Calculations on NiNbO3 (P-1, no. 2) with r²SCAN+U yield a free path beyond which half of the heat is carried at 300 K by the Boltzmann equation in r2SCAN+U of 53.1 nm and a share of the heat-carrying phonons' scattering that is by four-phonon collisions at 300 K by the Boltzmann equation in r2SCAN+U of 4.1 %. Calculations on Cd3CoFe8O16 (P-4m2, no. 115) with r²SCAN+U yield a free path beyond which half of the heat is carried at 300 K by the Boltzmann equation in r2SCAN+U of 119.8 nm and a share of the heat-carrying phonons' scattering that is by four-phonon collisions at 300 K by the Boltzmann equation in r2SCAN+U of 4.0 %. Calculations on Sr16Cu8O23 (P-1, no. 2) with r²SCAN+U yield a free path beyond which half of the heat is carried at 300 K by the Boltzmann equation in r2SCAN+U of 42.3 nm and a share of the heat-carrying phonons' scattering that is by four-phonon collisions at 300 K by the Boltzmann equation in r2SCAN+U of 4.5 %. With r²SCAN+U, we obtain for TlCu5V3O13 (P-1, no. 2) a free path beyond which half of the heat is carried at 300 K by the Boltzmann equation in r2SCAN+U of 3.9 nm and a share of the heat-carrying phonons' scattering that is by four-phonon collisions at 300 K by the Boltzmann equation in r2SCAN+U of 16.6 %. Calculations on KMn3O6 (C2/c, no. 15) with r²SCAN+U yield a free path beyond which half of the heat is carried at 300 K by the Boltzmann equation in r2SCAN+U of 12.9 nm and a share of the heat-carrying phonons' scattering that is by four-phonon collisions at 300 K by the Boltzmann equation in r2SCAN+U of 11.5 %. With r²SCAN+U, we obtain for Na3Co3MnO8 (R-3m) a free path beyond which half of the heat is carried at 300 K by the Boltzmann equation in r2SCAN+U of 31.3 nm and a share of the heat-carrying phonons' scattering that is by four-phonon collisions at 300 K by the Boltzmann equation in r2SCAN+U of 8.0 %. With r²SCAN+U, we obtain for Cr2GeTeO8 (Cmmm) a free path beyond which half of the heat is carried at 300 K by the Boltzmann equation in r2SCAN+U of 99.2 nm and a share of the heat-carrying phonons' scattering that is by four-phonon collisions at 300 K by the Boltzmann equation in r2SCAN+U of 3.0 %. With r²SCAN+U, we obtain for AlMoO3 (P21/m, no. 11) a free path beyond which half of the heat is carried at 300 K by the Boltzmann equation in r2SCAN+U of 114.9 nm, a share of the heat-carrying phonons' scattering that is by four-phonon collisions at 300 K by the Boltzmann equation in r2SCAN+U of 3.8 % and a rise in the lattice thermal conductivity in r2SCAN+U at 300 K with one isotope of each element of 5.2 %. With r²SCAN+U, we obtain for Cu5FeO8 (F-43m, no. 216) a free path beyond which half of the heat is carried at 300 K by the Boltzmann equation in r2SCAN+U of 114.9 nm and a share of the heat-carrying phonons' scattering that is by four-phonon collisions at 300 K by the Boltzmann equation in r2SCAN+U of 4.0 %. Calculations on NiAu2GeO4 (P2/m, no. 10) with r²SCAN+U yield a free path beyond which half of the heat is carried at 300 K by the Boltzmann equation in r2SCAN+U of 61.9 nm and a share of the heat-carrying phonons' scattering that is by four-phonon collisions at 300 K by the Boltzmann equation in r2SCAN+U of 14.5 %. Calculations on PbCr2TeO8 (Cmmm, no. 65) with r²SCAN+U yield a free path beyond which half of the heat is carried at 300 K by the Boltzmann equation in r2SCAN+U of 59.2 nm and a share of the heat-carrying phonons' scattering that is by four-phonon collisions at 300 K by the Boltzmann equation in r2SCAN+U of 5.0 %. Calculations on GaCrO3 (C2/c, no. 15) with r²SCAN+U yield a free path beyond which half of the heat is carried at 300 K by the Boltzmann equation in r2SCAN+U of 111.7 nm and a share of the heat-carrying phonons' scattering that is by four-phonon collisions at 300 K by the Boltzmann equation in r2SCAN+U of 4.4 %. Calculations on Tl2Cu3(SeO3)6 (P-1, no. 2) with r²SCAN+U yield a free path beyond which half of the heat is carried at 300 K by the Boltzmann equation in r2SCAN+U of 18.6 nm and a share of the heat-carrying phonons' scattering that is by four-phonon collisions at 300 K by the Boltzmann equation in r2SCAN+U of 13.2 %. Calculations on MgMo2O4 (Fd-3m) with r²SCAN+U yield a free path beyond which half of the heat is carried at 300 K by the Boltzmann equation in r2SCAN+U of 163.5 nm, a share of the heat-carrying phonons' scattering that is by four-phonon collisions at 300 K by the Boltzmann equation in r2SCAN+U of 21.0 % and a share of the lattice thermal conductivity in r2SCAN+U at 300 K that is left in grains of 50 nm of 31.2 %. Calculations on Cu11Ta6O26 (P-1, no. 2) with r²SCAN+U yield a free path beyond which half of the heat is carried at 300 K by the Boltzmann equation in r2SCAN+U of 37.0 nm and a share of the heat-carrying phonons' scattering that is by four-phonon collisions at 300 K by the Boltzmann equation in r2SCAN+U of 5.0 %. Calculations on CoO2 (C2/m) with r²SCAN+U yield a free path beyond which half of the heat is carried at 300 K by the Boltzmann equation in r2SCAN+U of 91.9 nm and a share of the heat-carrying phonons' scattering that is by four-phonon collisions at 300 K by the Boltzmann equation in r2SCAN+U of 4.0 %. Calculations on BaSrNiWO6 (F-43m, no. 216) with r²SCAN+U yield a free path beyond which half of the heat is carried at 300 K by the Boltzmann equation in r2SCAN+U of 2.4 nm and a share of the heat-carrying phonons' scattering that is by four-phonon collisions at 300 K by the Boltzmann equation in r2SCAN+U of 35.8 %. With r²SCAN+U, we obtain for α-NaFeO2 (R-3m, no. 166) a free path beyond which half of the heat is carried at 300 K by the Boltzmann equation in r2SCAN+U of 20.0 nm and a share of the heat-carrying phonons' scattering that is by four-phonon collisions at 300 K by the Boltzmann equation in r2SCAN+U of 6.7 %. Calculations on GdMoO4F (P21/c, no. 14) with r²SCAN+U yield a free path beyond which half of the heat is carried at 300 K by the Boltzmann equation in r2SCAN+U of 23.5 nm and a share of the heat-carrying phonons' scattering that is by four-phonon collisions at 300 K by the Boltzmann equation in r2SCAN+U of 21.0 %. With r²SCAN+U, we obtain for LiNiMnO4 (Imma, no. 74) a free path beyond which half of the heat is carried at 300 K by the Boltzmann equation in r2SCAN+U of 62.0 nm and a share of the heat-carrying phonons' scattering that is by four-phonon collisions at 300 K by the Boltzmann equation in r2SCAN+U of 2.7 %. Calculations on CrUO4 (Pbcn, no. 60) with r²SCAN+U yield a free path beyond which half of the heat is carried at 300 K by the Boltzmann equation in r2SCAN+U of 65.7 nm and a share of the heat-carrying phonons' scattering that is by four-phonon collisions at 300 K by the Boltzmann equation in r2SCAN+U of 2.5 %. Calculations on Cu11Mn13O32 (C2/m, no. 12) with r²SCAN+U yield a free path beyond which half of the heat is carried at 300 K by the Boltzmann equation in r2SCAN+U of 34.1 nm and a share of the heat-carrying phonons' scattering that is by four-phonon collisions at 300 K by the Boltzmann equation in r2SCAN+U of 7.1 %. Calculations on AlMoO4 (Cmmm) with r²SCAN+U yield a free path beyond which half of the heat is carried at 300 K by the Boltzmann equation in r2SCAN+U of 32.4 nm, a share of the heat-carrying phonons' scattering that is by four-phonon collisions at 300 K by the Boltzmann equation in r2SCAN+U of 4.6 % and a share of the lattice thermal conductivity in r2SCAN+U at 300 K that is left in grains of 50 nm of 54.6 %. Calculations on wolframite-type MnMoO4 (P2/c, no. 13) with r²SCAN+U yield a free path beyond which half of the heat is carried at 300 K by the Boltzmann equation in r2SCAN+U of 11.5 nm, a share of the heat-carrying phonons' scattering that is by four-phonon collisions at 300 K by the Boltzmann equation in r2SCAN+U of 5.9 % and a rise in the lattice thermal conductivity in r2SCAN+U at 300 K with one isotope of each element of 0.6 %. With r²SCAN+U, we obtain for SrMnGe2O6 (C2/c, no. 15) a free path beyond which half of the heat is carried at 300 K by the Boltzmann equation in r2SCAN+U of 32.2 nm and a share of the heat-carrying phonons' scattering that is by four-phonon collisions at 300 K by the Boltzmann equation in r2SCAN+U of 5.0 %. Calculations on Fe14O15 (P-1) with r²SCAN+U yield a free path beyond which half of the heat is carried at 300 K by the Boltzmann equation in r2SCAN+U of 41.2 nm and a share of the heat-carrying phonons' scattering that is by four-phonon collisions at 300 K by the Boltzmann equation in r2SCAN+U of 4.6 %. Calculations on NaV3O5(PO4)2 (Pna21, no. 33) with r²SCAN+U yield a free path beyond which half of the heat is carried at 300 K by the Boltzmann equation in r2SCAN+U of 13.2 nm and a share of the heat-carrying phonons' scattering that is by four-phonon collisions at 300 K by the Boltzmann equation in r2SCAN+U of 19.7 %. Calculations on CrVMoO7 (P-1, no. 2) with r²SCAN+U yield a free path beyond which half of the heat is carried at 300 K by the Boltzmann equation in r2SCAN+U of 5.8 nm and a share of the heat-carrying phonons' scattering that is by four-phonon collisions at 300 K by the Boltzmann equation in r2SCAN+U of 28.0 %. Calculations on Cu5O2(AsO4)2 (P-1, no. 2) with r²SCAN+U yield a free path beyond which half of the heat is carried at 300 K by the Boltzmann equation in r2SCAN+U of 22.4 nm, a share of the heat-carrying phonons' scattering that is by four-phonon collisions at 300 K by the Boltzmann equation in r2SCAN+U of 20.0 % and a share of the lattice thermal conductivity in r2SCAN+U at 300 K that is left in grains of 50 nm of 67.5 %. With r²SCAN+U, we obtain for brannerite-type CoV2O6 a free path beyond which half of the heat is carried at 300 K by the Boltzmann equation in r2SCAN+U of 7.1 nm, a share of the heat-carrying phonons' scattering that is by four-phonon collisions at 300 K by the Boltzmann equation in r2SCAN+U of 8.7 % and a share of the lattice thermal conductivity in r2SCAN+U at 300 K that is left in grains of 50 nm of 76.9 %. With r²SCAN+U, we obtain for CuCrO4 (P-1, no. 2) a free path beyond which half of the heat is carried at 300 K by the Boltzmann equation in r2SCAN+U of 18.8 nm, a share of the heat-carrying phonons' scattering that is by four-phonon collisions at 300 K by the Boltzmann equation in r2SCAN+U of 14.8 % and a share of the lattice thermal conductivity in r2SCAN+U at 300 K that is left in grains of 50 nm of 66.5 %. With r²SCAN+U, we obtain for LaMoO3 (Pnma, no. 62) a free path beyond which half of the heat is carried at 300 K by the Boltzmann equation in r2SCAN+U of 41.5 nm and a share of the heat-carrying phonons' scattering that is by four-phonon collisions at 300 K by the Boltzmann equation in r2SCAN+U of 8.3 %.